Br8 C10 N2 in P2₁/c was studied in r²SCAN+rVV10+SOC (remark: doubtful), where its mean electron effective mass equals 2.33 m_e.
BiGaSeO6 in P312 (on the lattice of BiGaTeO6) was studied in MS2, where its mean electron effective mass equals 0.40 m_e.
half-Heusler TiPtGe in F-43m was studied in MS2, where its mean electron effective mass equals 0.58 m_e.
Within HSE06, Li3 Te4 V1 in P4̄3m is found to have a mean electron effective mass of 1.93 m_e.
Within AM05, Cu1 Ga1 S1 Te1 in Cc is found to have a mean electron effective mass of 0.09 m_e.
Al2 Cd1 O6 Si1 in R3 was studied in PBEsol, where its mean electron effective mass equals 0.36 m_e.
Ag2 O4 U1 in I4/mmm was studied in rVV10+U, where its mean electron effective mass equals 0.45 m_e.
Within PBEsol, Cd2 O8 Si1 Sn2 in C2/m (at a pressure of 10 GPa) (remark: doubtful: the cells may differ in a second way, such as a distortion that only some of them made, so their differences needn't come from the stated change) is found to have a mean electron effective mass of 0.21 m_e.
C4 Cl4 S3 in P1̄ was studied in r²SCAN+D3(BJ) (remark: doubtful), where its mean electron effective mass equals 2.21 m_e.
Within r²SCAN, As1 Be1 P1 Sn1 in I2₁2₁2₁ is found to have a mean electron effective mass of 0.30 m_e.
Within HSE06, strontium pyroantimonate (Sr₂Sb₂O₇) in C2/m is found to have a mean electron effective mass of 0.49 m_e.
As4 Ga7 P2 Sb1 in R3m was studied in HSE06, where its mean electron effective mass equals 0.07 m_e.
As1 K3 P2 in C2/c (uniaxially strained by +1.6% along [100], zero transverse strain) was studied in HSE06, where its mean electron effective mass equals 2.07 m_e.
Within mTASK, Ba2 Nb1 O6 Tl1 in Fm3̄m is found to have a mean electron effective mass of 0.29 m_e.
HfZrMo4O16 in C2 (at 10 GPa) was studied in r²SCAN, where its mean electron effective mass equals 2.20 m_e.
Within r²SCAN, paraelectric LiNbO3 in R-3c is found to have a mean electron effective mass of 0.62 m_e.
Within PBEsol, Cs3 H1 O4 S1 in P4̄3m ([111] axis strained uniaxially by +2%) is found to have a mean electron effective mass of 0.52 m_e.
Ca1 Se4 Sr1 in P4/nbm was studied in r²SCAN, where its mean electron effective mass equals 0.43 m_e.
Br4 Ca1 Na2 in I4/mmm was studied in PBEsol, where its mean electron effective mass equals 0.39 m_e.
As1 Cs1 K1 Na1 in P3̄m1 was studied in PBEsol, where its mean electron effective mass equals 0.12 m_e.
PF3 in Ama2 was studied in LDA, where its mean electron effective mass equals 1.64 m_e.
Within HSE06, cubic Hf3N4 in I-43d (-1.2% uniaxial strain along [111]) is found to have a mean electron effective mass of 0.37 m_e.
Within PBEsol, Al1 Ga1 In2 P4 in R3m ((0001) biaxial strain, ε_∥ = +1.6%, ε_⊥ = 0) is found to have a mean electron effective mass of 0.10 m_e.
Br3 C6 F3 in C2/c was studied in rev-vdW-DF2, where its mean electron effective mass equals 0.68 m_e.